First-principles data

Calculations on the band of the rock of CH3 bonded to N (the lower in wavenumber of 2 such; 3 modes per cell) at the reacting site after the step SiMe3(NMe2) → SiMe3* + NMe2* on bare (110) facet of GaAs (1.4 nm² supercell) with r2SCAN+rVV10 (remark: the product may have lower forms) yield a harmonic freq. (intensity-weighted avg.) of 1107 cm⁻¹ and an ω_harm (D in place of H) of 865 cm⁻¹. Calculations on an isolated slab with 6 metal-atom layers built from bulk ferroelectric Pca21 ZrO₂ in the (001) orientation (polar direction c, 1×2 lateral cell, positive face capped with 2 OH⁻ and negative face with 2 H⁺, 1 Ba atoms on the Zr sublattice and 1 vacant O site per 53 Å² cell, dopants confined to the outermost cation layer of the negative-polarity face) with PBEsol on r2SCAN+rVV10 geometries (remark: the same calculation in r2SCAN+rVV10 missed its lab check; includes a lasting rearrangement of the host) yield a barium segregation energy from the film interior, negative if favorable of -2.218 eV per Ba. With r2SCAN-D4/SMD//B3LYP-D4, we obtain for the aqueous cleavage of the Si-O bond of Si(OH)2-O in the ring Si(OH)2O(SiH2O) (a cluster model of strained SiO2) by HF2⁻ with NH4⁺ (associative mechanism, 3 additional explicit waters, preformed etchant complex at 1 mol/L) (remark: this method missed its lab check; the change with temperature is unreliable) a log₁₀(k_TST/s⁻¹) per bond (80 °C, [preassociated etchant] = 1 M) of 8.8. Calculations on the reaction O-Hf(C5H5)(NMe2)2* + H2O → O-Hf(C5H5)(NMe2)(OH)* + HNMe2 (co-reactant's ligand exchange; following O-H* + HfCp(NMe2)3 → O-Hf(C5H5)(NMe2)2* + HNMe2; the grafted Hf is bonded to one O and one OH of the surface) on a-HfO₂ with 6.7 OH/nm² (surface cell area 1.19 nm²) with RPBE//r2SCAN+rVV10 (remark: not checked against measurements; one patch of a glass that a learned potential made) yield an adsorption energy prior to reaction, negative for binding of -0.27 eV, a reaction energy with both reactants and products at infinite separation of -1.64 eV, a reaction energy from separated reactants to adsorbed products, before desorption of -1.32 eV and an energy required to desorb the gaseous product of -0.32 eV. Calculations on a Zn atom (bonded to 4 O; 2.68 Å from the defect) at an O vacancy with one H 3.6 Å away (charge -1; as H on metal; the missing O was bonded to 2 In and 2 Zn; the metals nearest to the vacant site are In at 1.8 Å, In at 2.1 Å, Zn at 2.3 Å, Zn at 2.4 Å and In at 3.5 Å) in amorphous In-Ga-Zn oxide (In:Ga:Zn = 1:1:4) with LAK on r2SCAN geometries (remark: such values missed their lab check; a learned potential made the glass; it may ionize in a larger cell; metals trap two of the electrons, and in HSE06 such forms are almost never as stable as charge +1; the sign means little, as η is near 1) yield a C_Q(⁶⁷Zn) of -20.3 MHz. With RPBE//r2SCAN+rVV10, we obtain for the etch step SF6(g) → 2 F (each on 1 In) + SF4 (near the surface, with no covalent bond to it) (SF6 breaking its S-F bond) on unpassivated InP(110) surface (surface unit cell of 1.47 nm²) (remark: not checked against measurements; its electronic state is in doubt) a reaction energy ΔEr from the isolated reactants to the product of -0.69 eV. With rev-vdW-DF2, we obtain for the reaction Hf(CH3O)(MeCp)2(NH2)* → Hf(CH3O)(MeCp)2* + NH2* on Hf/N-terminated HfN(100) a TS Hf···N distance (bond cleavage) of 2.98 Å, an imaginary frequency of the transition state (magnitude, rigid slab) of 182 cm⁻¹, a total net Bader charge of the adsorbed species in the TS geometry of -1.44 e and a zero-point energy correction to the forward activation energy of -0.09 eV. Calculations on the reaction CH3CH2OH* → CH3CHOH* + H* on Mo(110) precovered with 1.7 PhEt per nm² (1.75 nm² cell, PhEt: ethylbenzene) with harmonic transition-state theory on r2SCAN+rVV10//rev-vdW-DF2 (remark: the same calculation in rev-vdW-DF2 missed its lab check on clean surfaces' barriers; the search may have missed a lower arrangement of the layer; any barrier to entering the layer is left out) yield a log10 of the reactive uptake coefficient at 300 °C, excluding site blocking by the layer of -1.9. Calculations on H₃PO₄-mediated Si–O bond scission in the SiO₂ model cluster SiF₃-OSiH₃ in water (6 additional explicit water molecules, 1 M etchant, associative mechanism) with B3LYP-D4/C-PCM (remark: this method missed its lab check) yield an increase in Gibbs energy at 25 °C across the pair of points setting the barrier in ωB97M-V of 35.7 kJ/mol. With PBEsol on r2SCAN geometries, we obtain for W diffusing by the vacancy mechanism in trigonal Al3 Ni2 (P3̄m1) (on the Ni sublattice, in a pair with one Ni vacancy) (remark: not checked against measurements) a solute–vacancy binding energy (positive = attractive) of 0.86 eV. With transition-state theory on HSE06-D3(BJ)//r2SCAN+rVV10 with a CCSD(T) cluster correction, we obtain for the reaction O-Si(OEt)3* + H2O2 → O-Si(OEt)2(OOH)* + EtOH (co-reactant's ligand exchange; following O-H* + Si(OEt)4 → O-Si(OEt)3* + EtOH; the grafted Si is bonded to one O of the surface) on SiO₂(101) (α-cristobalite, 4.9 single silanols/nm²) (1.63 nm² surface cell) (remark: r2SCAN+rVV10 missed its lab check on barriers; a lower path may exist; this method's largest rise lies between other states) a log10(k/s⁻¹) from the adsorbed state at 300 °C of 1.5 and a log10(k/s⁻¹) from the adsorbed state at 400 °C of 3.1. With RPBE on rescaled r2SCAN geometries, we obtain for a freestanding 1.58-nm-diameter nanowire oriented along the [110] direction of cubic N1 Ti1 (Fm3̄m) (62-atom Ti₃₁N₃₁ repeat unit) a highest atom-resolved magnetic moment of 0.53 μ_B, a minimum local magnetic moment (negative if antiparallel to the largest) of -0.45 μ_B and a sum of local magnetic moments per 62-atom cell of 0.63 μ_B. Calculations on GaAs (F-43m) with F on 6.25% of the As sites (1.4×10²¹ cm⁻³) (periodic array of neutral dopants, at the undoped r2SCAN lattice, site symmetry mm2, no spin-orbit coupling) with LAK on r2SCAN geometries (remark: not checked against measurements; the host is distorted throughout the cell; one dopant per cell can't show mixed charge states) yield a number of itinerant carriers in the host bands per dopant of 0.00. With PBE0-D3(BJ)//ωB97X-D3(BJ), we obtain for the gas-phase dissociative ionization e⁻ + Ti(NHMe)(NMe2)3 → Ti(NHMe)(NMe2)2⁺ + NMe2 + 2 e⁻ (remark: not checked against measurements) a thermodynamic energy threshold E_thr at 0 K of 8.90 eV. Calculations on the reaction O-H* + SiMeCl3 → O-SiMeCl2* + HCl (first ligand exchange) on hydroxylated α-Al2O3(0001), with 15.3 bridging OH per nm² (1.37 nm² cell) with r2SCAN+rVV10 (remark: this method missed its lab check on barriers) yield a forward barrier from the adsorbed state of 1.05 eV, a relative energy of the TS (separated reactants = 0) of 0.53 eV and an effective barrier with desorption included (largest climb from any state to a later one along the reaction path) of 1.05 eV. Calculations on Ag on Si's site in 3C-SiC (F-43m) (3C polytype, charge -1, spin 1, about C3v symmetry, nucleus: Si with 4 C at 1.84 to 1.90 Å, 1.84 Å from the atom with the most spin, mean of 6 alike) with HSE06 (remark: the isotropic part lacks core polarization) yield a ²⁹Si principal hyperfine coupling constant (smallest in magnitude) of 7.44 MHz, a ²⁹Si principal hyperfine coupling constant (intermediate in magnitude) of 8.18 MHz and a largest-magnitude principal component of A(²⁹Si) of 8.52 MHz.